Calculated properties

DFT-r2SCAN gives an unsupported (111) film with a thickness of 3.1 nm, made of Cu (space group Fm-3m) (15-atomic-layer film with current flowing along [1-21] at 300 K) (remark: not checked against measurements) a conductance per unit width in the ballistic limit of 43.4 G₀/nm, a ballistic electrical conductance divided by cross-section area of 1.09 ×10¹⁵ S/m², a ballistic conductance per unit area relative to bulk of 0.963 and a CRTA conductivity divided by the bulk value at identical τ of 0.935.
DFT-r2SCAN predicts that a free-standing 0.2 nm thick (110) film of NiAl (space group Pm-3m) (1 atomic layer, 300 K, current along [001]) (remark: not checked against measurements) has a width-normalised ballistic conductance for a chemical potential shift of -0.2 eV of 2.60 G₀/nm, a width-normalised ballistic conductance for a chemical potential shift of -0.1 eV of 2.28 G₀/nm, a width-normalised ballistic conductance for a chemical potential shift of +0.1 eV of 2.14 G₀/nm and a width-normalised ballistic conductance for a chemical potential shift of +0.2 eV of 2.25 G₀/nm.
DFT-r2SCAN predicts that an unsupported (110) film with a thickness of 0.99 nm, made of CuAl2 (space group I4/mcm) (9 atomic layers, Al termination on both faces, as-cut d_12 = 1.35 Å to the subsurface Al layer, ordered F overlayer on the top face, coverage 4.9 atoms nm⁻², T = 300 K, I ∥ [1-1-1]) (remark: not checked against measurements) has a width-normalised ballistic conductance for a chemical potential shift of -0.2 eV of 7.78 G₀/nm, a width-normalised ballistic conductance for a chemical potential shift of -0.1 eV of 7.71 G₀/nm, a width-normalised ballistic conductance for a chemical potential shift of +0.1 eV of 6.72 G₀/nm and a width-normalised ballistic conductance for a chemical potential shift of +0.2 eV of 6.32 G₀/nm.
PBEsol on rescaled r2SCAN geometries gives an unsupported (110) film with a thickness of 0.68 nm, made of WSi2 (space group I4/mmm) (slab of 3 atomic layers, ordered F adlayer (5.6 atoms/nm²) on the top surface, 300 K, transport along [1-10]) (remark: not checked against measurements) a conductance per unit width in the ballistic limit of 5.28 G₀/nm, a ballistic electrical conductance divided by cross-section area of 0.601 ×10¹⁵ S/m², a ballistic conductance per unit area relative to bulk of 4.37, a CRTA conductivity divided by the bulk value at identical τ of 2.22, a percentage of ballistic conductance carried by majority-spin electrons of 50 % and a ballistic conductance ratio G/G_clean (same crystallographic direction) of 0.720.
DFT-r2SCAN gives an unsupported (0001) film with a thickness of 0.72 nm, made of TaN (space group P-6m2) (5 atomic planes, Ta termination on each side, ordered N adsorption on the top surface at 6.7 atoms nm⁻², [1-100] transport at 300 K) (remark: not checked against measurements) a conductance per unit width in the ballistic limit of 6.44 G₀/nm, a ballistic electrical conductance divided by cross-section area of 0.691 ×10¹⁵ S/m², a ballistic conductance per unit area relative to bulk of 19.3 and a CRTA conductivity divided by the bulk value at identical τ of 15.6.
DFT-r2SCAN predicts that an unsupported (0001) film with a thickness of 0.8 nm, made of MoP (space group P-6m2) (5 atomic planes, both outermost planes P, [11-20] transport at 300 K) (remark: not checked against measurements) has a width-normalised ballistic conductance for a chemical potential shift of -0.2 eV of 11.3 G₀/nm, a width-normalised ballistic conductance for a chemical potential shift of -0.1 eV of 11.1 G₀/nm, a width-normalised ballistic conductance for a chemical potential shift of +0.1 eV of 5.73 G₀/nm and a width-normalised ballistic conductance for a chemical potential shift of +0.2 eV of 4.14 G₀/nm.
DFT-r2SCAN gives an unsupported (100) film with a thickness of 0.75 nm, made of RuAl (space group Pm-3m) (5 atomic planes, Al termination on each side, ordered F adsorption on the top surface at 5.6 atoms nm⁻², [010] transport at 300 K) (remark: not checked against measurements) a width-normalised ballistic conductance for a chemical potential shift of -0.2 eV of 8.26 G₀/nm, a width-normalised ballistic conductance for a chemical potential shift of -0.1 eV of 7.40 G₀/nm, a width-normalised ballistic conductance for a chemical potential shift of +0.1 eV of 5.08 G₀/nm and a width-normalised ballistic conductance for a chemical potential shift of +0.2 eV of 5.33 G₀/nm.
PBEsol on rescaled r2SCAN geometries gives an unsupported (110) film with a thickness of 0.95 nm, made of Ir (space group Fm-3m) (7-atomic-layer film with current flowing along [1-10] at 300 K) (remark: not checked against measurements) a conductance per unit width in the ballistic limit of 20.4 G₀/nm, a ballistic electrical conductance divided by cross-section area of 1.66 ×10¹⁵ S/m², a ballistic conductance per unit area relative to bulk of 0.814 and a CRTA conductivity divided by the bulk value at identical τ of 0.549.
PBEsol on rescaled r2SCAN geometries gives an unsupported (100) film with a thickness of 0.76 nm, made of Rh (space group Fm-3m) (4-atomic-layer film with current flowing along [001] at 300 K) (remark: not checked against measurements; functionals differ widely on its moments) a conductance per unit width in the ballistic limit of 24.7 G₀/nm, a ballistic electrical conductance divided by cross-section area of 2.53 ×10¹⁵ S/m², a ballistic conductance per unit area relative to bulk of 1.06 and a CRTA conductivity divided by the bulk value at identical τ of 0.689.
PBEsol on rescaled r2SCAN geometries predicts that an unsupported (001) film with a thickness of 0.64 nm, made of TiSi2 (space group Fddd) (a < b < c setting, 3 atomic layers thick, ordered N adlayer on the top surface at 5.1 atoms/nm², T = 300 K, transport along [100]) (remark: not checked against measurements) has a conductance per unit width in the ballistic limit of 3.24 G₀/nm, a ballistic electrical conductance divided by cross-section area of 0.394 ×10¹⁵ S/m², a ballistic conductance per unit area relative to bulk of 0.586, a CRTA conductivity divided by the bulk value at identical τ of 0.338 and a ballistic conductance ratio G/G_clean (same crystallographic direction) of 0.634.
DFT-r2SCAN gives an unsupported (111) film with a thickness of 0.47 nm, made of Al3Sc (space group Pm-3m) (2-atomic-layer film with current flowing along [10-1] at 300 K) (remark: not checked against measurements) a width-normalised ballistic conductance for a chemical potential shift of -0.2 eV of 6.00 G₀/nm, a width-normalised ballistic conductance for a chemical potential shift of -0.1 eV of 5.48 G₀/nm, a width-normalised ballistic conductance for a chemical potential shift of +0.1 eV of 4.95 G₀/nm and a width-normalised ballistic conductance for a chemical potential shift of +0.2 eV of 4.47 G₀/nm.
DFT-r2SCAN gives an unsupported (001) film with a thickness of 0.84 nm, made of NiSi (space group Pnma) (slab of 12 atomic planes cleaved to leave Si 0.59 Å above the underlying Ni plane on each face, conduction along [010] at 300 K) (remark: not checked against measurements; a slightly lower magnetic state may exist) a width-normalised ballistic conductance for a chemical potential shift of -0.2 eV of 6.18 G₀/nm, a width-normalised ballistic conductance for a chemical potential shift of -0.1 eV of 6.41 G₀/nm, a width-normalised ballistic conductance for a chemical potential shift of +0.1 eV of 7.33 G₀/nm and a width-normalised ballistic conductance for a chemical potential shift of +0.2 eV of 6.77 G₀/nm.
RPBE on rescaled r2SCAN geometries gives a free-standing 1.34 nm thick (110) film of Mo (space group Im-3m) (6 atomic layers, 300 K, current along [1-1-1]) (remark: not checked against measurements) a width-normalised ballistic conductance for a chemical potential shift of -0.2 eV of 22.2 G₀/nm, a width-normalised ballistic conductance for a chemical potential shift of -0.1 eV of 22.5 G₀/nm, a width-normalised ballistic conductance for a chemical potential shift of +0.1 eV of 25.3 G₀/nm and a width-normalised ballistic conductance for a chemical potential shift of +0.2 eV of 27.1 G₀/nm.
RPBE on rescaled r2SCAN geometries predicts that an unsupported (100) film with a thickness of 2.87 nm, made of NiSi2 (space group Fm-3m) (21 atomic planes, both outermost planes Si, [011] transport at 300 K) (remark: not checked against measurements) has a width-normalised ballistic conductance for a chemical potential shift of -0.2 eV of 20.6 G₀/nm, a width-normalised ballistic conductance for a chemical potential shift of -0.1 eV of 21.4 G₀/nm, a width-normalised ballistic conductance for a chemical potential shift of +0.1 eV of 25.2 G₀/nm and a width-normalised ballistic conductance for a chemical potential shift of +0.2 eV of 25.6 G₀/nm.
RPBE on rescaled r2SCAN geometries gives an unsupported (111) film with a thickness of 1.83 nm, made of W (space group Im-3m) (20-atomic-layer film with current flowing along [1-21] at 300 K) (remark: not checked against measurements) a conductance per unit width in the ballistic limit of 9.04 G₀/nm, a ballistic electrical conductance divided by cross-section area of 0.379 ×10¹⁵ S/m², a ballistic conductance per unit area relative to bulk of 0.444 and a CRTA conductivity divided by the bulk value at identical τ of 0.231.
r2SCAN on rescaled PBEsol geometries gives an unsupported (111) film with a thickness of 1.4 nm, made of Co (space group Fm-3m) (7-atomic-layer film with current flowing along [10-1] at 300 K) (remark: not checked against measurements) a width-normalised ballistic conductance for a chemical potential shift of -0.2 eV of 21.1 G₀/nm, a width-normalised ballistic conductance for a chemical potential shift of -0.1 eV of 21.0 G₀/nm, a width-normalised ballistic conductance for a chemical potential shift of +0.1 eV of 21.5 G₀/nm and a width-normalised ballistic conductance for a chemical potential shift of +0.2 eV of 21.3 G₀/nm.
DFT-r2SCAN gives an unsupported (110) film with a thickness of 1.83 nm, made of Al (space group Fm-3m) (13-atomic-layer film with current flowing along [001] at 300 K) (remark: not checked against measurements) a conductance per unit width in the ballistic limit of 28.5 G₀/nm, a ballistic electrical conductance divided by cross-section area of 1.20 ×10¹⁵ S/m², a ballistic conductance per unit area relative to bulk of 0.816 and a CRTA conductivity divided by the bulk value at identical τ of 0.728.
PBEsol on rescaled r2SCAN geometries gives an unsupported (001) film with a thickness of 1.17 nm, made of MoSi2 (space group I4/mmm) (9 atomic layers thick, terminated on each side by Si 1.29 Å above the next Mo plane before relaxation, ordered top-side H adsorption at 9.7×10¹⁴ atoms/cm², [010] transport at 300 K) (remark: not checked against measurements) a conductance per unit width in the ballistic limit of 5.81 G₀/nm, a ballistic electrical conductance divided by cross-section area of 0.384 ×10¹⁵ S/m², a ballistic conductance per unit area relative to bulk of 3.27, a CRTA conductivity divided by the bulk value at identical τ of 2.04 and a ballistic conductance ratio G/G_clean (same crystallographic direction) of 1.52.
RPBE on rescaled r2SCAN geometries predicts that an unsupported (110) film with a thickness of 0.64 nm, made of IrAl (space group Pm-3m) (3-atomic-layer film with current flowing along [001] at 300 K) (remark: not checked against measurements) has a width-normalised ballistic conductance for a chemical potential shift of -0.2 eV of 8.52 G₀/nm, a width-normalised ballistic conductance for a chemical potential shift of -0.1 eV of 8.64 G₀/nm, a width-normalised ballistic conductance for a chemical potential shift of +0.1 eV of 8.31 G₀/nm and a width-normalised ballistic conductance for a chemical potential shift of +0.2 eV of 7.86 G₀/nm.
PBEsol + non-self-consistent spin-orbit coupling on rescaled r2SCAN geometries predicts that an unsupported (100) film with a thickness of 0.68 nm, made of Mo3Al (space group Pm-3n) (5-atomic-layer slab, Al/Mo termination on both surfaces, T = 300 K, transport along the higher-conductivity in-plane <100> direction) (remark: not checked against measurements; functionals differ widely on its moments) has a width-normalised ballistic conductance for a chemical potential shift of -0.2 eV of 8.55 G₀/nm, a width-normalised ballistic conductance for a chemical potential shift of -0.1 eV of 7.44 G₀/nm, a width-normalised ballistic conductance for a chemical potential shift of +0.1 eV of 7.68 G₀/nm and a width-normalised ballistic conductance for a chemical potential shift of +0.2 eV of 7.91 G₀/nm.
PBEsol on rescaled r2SCAN geometries gives a free-standing 4.12 nm thick (0001) film of WC (space group P-6m2) (29 atomic layers, both faces W-terminated, 300 K, current along [11-20]) (remark: not checked against measurements) a conductance per unit width in the ballistic limit of 17.8 G₀/nm, a ballistic electrical conductance divided by cross-section area of 0.336 ×10¹⁵ S/m², a ballistic conductance per unit area relative to bulk of 1.11 and a CRTA conductivity divided by the bulk value at identical τ of 1.09.
r2SCAN on rescaled PBEsol geometries predicts that an unsupported (100) film with a thickness of 1.76 nm, made of Pt (space group Fm-3m) (9-atomic-layer film with current flowing along [001] at 300 K) (remark: not checked against measurements) has a width-normalised ballistic conductance for a chemical potential shift of -0.2 eV of 39.7 G₀/nm, a width-normalised ballistic conductance for a chemical potential shift of -0.1 eV of 38.4 G₀/nm, a width-normalised ballistic conductance for a chemical potential shift of +0.1 eV of 31.1 G₀/nm and a width-normalised ballistic conductance for a chemical potential shift of +0.2 eV of 28.8 G₀/nm.
DFT-r2SCAN gives an unsupported (100) film with a thickness of 0.49 nm, made of PtAl (space group P213) (slab of 4 atomic layers ending in Al/Pt on each side, both truncated 0.92 Å above the next Al/Pt plane, 300 K, current flow along the in-plane <100> axis of lower conductance) (remark: not checked against measurements) a width-normalised ballistic conductance for a chemical potential shift of -0.2 eV of 4.56 G₀/nm, a width-normalised ballistic conductance for a chemical potential shift of -0.1 eV of 4.76 G₀/nm, a width-normalised ballistic conductance for a chemical potential shift of +0.1 eV of 4.00 G₀/nm and a width-normalised ballistic conductance for a chemical potential shift of +0.2 eV of 4.11 G₀/nm.
RPBE on rescaled r2SCAN geometries gives an unsupported (100) film with a thickness of 0.69 nm, made of ZrN (space group Fm-3m) (3-atomic-layer film with current flowing along [001] at 300 K) (remark: not checked against measurements) a conductance per unit width in the ballistic limit of 8.18 G₀/nm, a ballistic electrical conductance divided by cross-section area of 0.916 ×10¹⁵ S/m², a ballistic conductance per unit area relative to bulk of 0.889 and a CRTA conductivity divided by the bulk value at identical τ of 0.781.
PBEsol + non-self-consistent spin-orbit coupling on rescaled r2SCAN geometries gives an unsupported (001) film with a thickness of 0.59 nm, made of NbAs (space group I41md) (asymmetric slab of 4 atomic layers, ordered N adlayer (8.3 atoms/nm²) on the Nb-terminated top surface, 300 K, transport along the higher-conductivity in-plane <100> direction) (remark: not checked against measurements) a conductance per unit width in the ballistic limit of 5.99 G₀/nm, a ballistic electrical conductance divided by cross-section area of 0.794 ×10¹⁵ S/m², a ballistic conductance per unit area relative to bulk of 17.1 and a CRTA conductivity divided by the bulk value at identical τ of 13.9.
PBEsol on rescaled r2SCAN geometries gives an unsupported (100) film with a thickness of 0.71 nm, made of CoSi2 (space group Fm-3m) (5 atomic planes, Si termination on each side, ordered Cl adsorption on the top surface at 7.1 atoms nm⁻², [001] transport at 300 K) (remark: not checked against measurements) a width-normalised ballistic conductance for a chemical potential shift of -0.2 eV of 7.60 G₀/nm, a width-normalised ballistic conductance for a chemical potential shift of -0.1 eV of 7.05 G₀/nm, a width-normalised ballistic conductance for a chemical potential shift of +0.1 eV of 7.13 G₀/nm and a width-normalised ballistic conductance for a chemical potential shift of +0.2 eV of 7.32 G₀/nm.
PBEsol + non-self-consistent spin-orbit coupling on rescaled r2SCAN geometries predicts that an unsupported (100) film with a thickness of 1.23 nm, made of Ag (space group Fm-3m) (6-atomic-layer film with current flowing along [011] at 300 K) (remark: not checked against measurements) has a conductance per unit width in the ballistic limit of 13.6 G₀/nm, a ballistic electrical conductance divided by cross-section area of 0.866 ×10¹⁵ S/m², a ballistic conductance per unit area relative to bulk of 0.937 and a CRTA conductivity divided by the bulk value at identical τ of 0.865.